Simulation summary

compound & method & energy barrier for O$_2$ dissociation [eV] & dissociative adsorption energy of O$_2$ [eV] \\
\hline
O$_2$ on Re(0001) covered by a single atomic layer of Pd (no coadsorbates) & PET-MAD (a learned potential) & 0.00 & -3.31 \\